Simulation summary

Task: estimate the MACE-MPA-0 (machine-learned potential) result for TiMoCN in R3m.
Answer: elastic constant C44 97.87 GPa

Task: estimate the PET-MAD-S 1.6+D3(BJ) (machine-learned potential) result for trigonal ordered Sn$_{0.5}$Si$_{0.5}$C in P3m1, trigonal.
Answer: elastic constant C44 98.17 GPa